First-principles data

Q: What does DFT-r2SCAN give for the magnesium mercury beryllium sulfide Mg18Hg17BeS36 (C2, monoclinic)?
A: The mean atomic volume is 23.9 Å^3/atom.

Q: What does DFT-r2SCAN give for the hafnium copper silicide Hf3Cu4Si4 (Immm, orthorhombic)?
A: The mean atomic volume is 14.5 Å^3/atom.